| Crystal | Case | Functional | Remark | Minimum B-Mo distance [Å] | Boron solute charge by Bader partitioning [e] | Increase in normal expansion over the pure, solute-free grain boundary [Å] |
|---|---|---|---|---|---|---|
| B at the grain boundary of a Σ7 (321)[1̄11] symmetric tilt bicrystal of bcc Mo | interstitial segregant, 2.69 atoms/nm² of boundary | r2SCAN meta-GGA | the solute changed the boundary's structure | 2.20 | -1.06 | 0.12 |